Simulation summary

We ran RPBE//rev-vdW-DF2 on the CHCHCCCHC* fragmentation step giving CHCHC* + CCHC* on an Ir(211) slab (remark: not checked against measurements) and found that its energy of reaction with all species adsorbed separately is -0.32 eV.
When gaseous WO2(NMe2) (name: (dimethylamido)dioxotungsten) is calculated with ωB97M-V//ωB97X-D3(BJ), the proportion of W 5d character in the extra electron's orbital in the optimised anion structure is 60 %, the proportion of W 6s character in the extra electron's orbital in the optimised anion structure is 36 % and the rms radius of the anion orbital holding the extra electron after geometry relaxation is 1.6 Å.
When an O atom (in C6H20HfLaN3O2; bonded to Hf and La) of the adsorbed product of the step La-O-H* + Hf(NMe2)4 → La-O-Hf(NMe2)3* + HNMe2 (earlier: LaCp3 binds at O-H and loses Cp as CpH, then H2O replaces the grafted group's Cp with OH, releasing CpH (twice)) on silanol-terminated SiO₂ (α-cristobalite, (101) face) with 4.9 single ≡Si–OH sites per nm² (surface coverage 0.61 nm⁻²) is calculated with r2SCAN on r2SCAN+rVV10 geometries (remark: the product may have lower forms), the Q_Bader of O (ground state) is -1.21 e, the QTAIM charge of O in the presence of the core hole, including the hole's charge is -0.73 e and the Bader electrons gained by the adsorbate upon core-hole creation (overestimates the charge transfer) is 0.13.
We ran r2SCAN ΔSCF on a Ga atom (with a share of the trapped electrons; neighbours O at 1.81, 1.93 and 1.93 Å; nearest metal Ga at 2.52 Å; 1.5 Å from the defect) at an O vacancy (charge 0; the missing O was bonded to 2 Ga and 1 Zn; nearest metals Ga at 1.5 Å, Ga at 1.6 Å, Zn at 2.0 Å, Zn at 2.7 Å and Zn at 3.6 Å) in a-GaZnO (Ga:Zn = 1:2) (remark: not checked against measurements; a learned potential made the glass) and found that its core-electron binding energy shift ΔCEBE of Ga 2p from the Ga mean in the defect-free film is -0.13 eV.
We ran harmonic transition-state theory on RPBE//rev-vdW-DF2 on the surface dissociation step CH₃CHNHCH₃* + * → CH₃CNHCH₃* + H* on Ni/Si-terminated NiSi(111) (remark: the barrier may be too low, as DFT didn't follow the whole path) and found that its log10 k_f(200 °C) in s⁻¹ is 4.5, its log10 k_f(300 °C) in s⁻¹ is 6.2, its log10 k_f(400 °C) in s⁻¹ is 7.4 and its 300 °C reverse rate constant per site at unit coverages, log10(k/s⁻¹) is 5.8.
When AlCl₃ on unpassivated, bare Rh(111) (non-dissociative adsorption, θ = 1.01 nm⁻²) is calculated with r2SCAN+rVV10 (remark: this method missed its lab check; counts from the monomer, though the vapour can be largely dimers; at best metastable, as a reacted form is lower in r2SCAN+rVV10), the energy of adsorption, negative when adsorption is favorable is -2.51 eV.
We ran HSE06 on wurtzite GaN with Ca on 16.7% of the cation sites and Ta on 8.33% of the cation sites (stress-free, one quasi-random Ga36Ca8Ta4N48 cell) (remark: not checked against measurements) and found that its k_t^2 is 3.1 %.
We ran HSE06 (relaxed in HSE06) on V_O in a-In₂O₃ (remark: a learned potential made the glass; not checked against measurements) and found that its standard deviation over samples of the barrier to long-range migration out of the deepest site, charge state +2 is 0.19 eV.